PBEsol+D3 gives an ultrathin sheet of BiSbSe2Te a conduction band minimum below the vacuum level of 4.8 eV.
r²SCAN predicts that an ultrathin sheet of molybdenum(IV) telluride (two layers, turned 180°, Te over a hollow) has a conduction band minimum below the vacuum level of 3.9 eV.